ZnCd₂S₃ (Cmc2₁, No. 36); r²SCAN+rVV10; bulk modulus 68 GPa
AlRhSc₂ (Fm3̄m, No. 225); DFT (r2SCAN); bulk modulus 112 GPa
AlAsO₄ (I4̄, No. 82); DFT (r2SCAN); bulk modulus 23 GPa [lab value: AlAsO4 (trigonal, P3121): bulk modulus = 36 GPa]
V₅Ge₃ (P6₃/mcm, No. 193); r²SCAN+rVV10; bulk modulus 129 GPa
GaLa₃Te₆ (Cmc2₁, No. 36); r²SCAN+rVV10; bulk modulus 40 GPa
Sc4SeS5 (C2/m); DFT (r2SCAN); bulk modulus 57 GPa
Nb₂As₄O₁₁ (P1̄, No. 2); DFT (r2SCAN); bulk modulus 31 GPa
InZr₂Sc (I4/mmm, No. 139); DFT (PBEsol); bulk modulus 91 GPa